First-principles data

r²SCAN run on LiO3Ta [R3c], LiNbO3-type crystal, [0001] tensile test, cell otherwise free to relax (remark: past the first instability in r2SCAN) finished: d(Ta–O) of the most stretched bond at tensile strain ε = 15% = 2.267 Å, d(Ta–O) of the most stretched bond at tensile strain ε = 17.5% = 2.317 Å, d(Ta–O) of the most stretched bond at tensile strain ε = 20% = 2.370 Å, d(Ta–O) of the most stretched bond at tensile strain ε = 22.5% = 2.424 Å, d(Ta–O) of the most stretched bond at tensile strain ε = 25% = 2.480 Å, d(Ta–O) of the most stretched bond at tensile strain ε = 27.5% = 2.540 Å